Compound, Symmetry, System, Method, Calculated occupied-unoccupied gap [eV], Largest local magnetic moment (spin contribution) [μB]
WMn2Si, "P4/mmm, No. 123", "Ge-on-Si substitution, site fraction 1/8", DFT-HSE06, 0.000, 0.000